{"formula": "Ge1 Mg2 O4", "sg": "P-3m1, No. 164", "xc": "DFT-PBEsol", "mean electron mass [electron masses]": 0.37}
{"formula": "Cs1 Na1 S2 Zn1", "sg": "C2/c, No. 15", "xc": "r2SCAN+D3(BJ)", "mean electron mass [electron masses]": 0.28}
{"formula": "Pb1 S4 Sr2 Zn1", "sg": "P2/m, No. 10", "xc": "DFT-r2SCAN", "mean electron mass [electron masses]": 0.37}
{"formula": "Al3 In1 Mg2 O8", "sg": "Cm, No. 8", "xc": "DFT-r2SCAN", "mean electron mass [electron masses]": 0.45}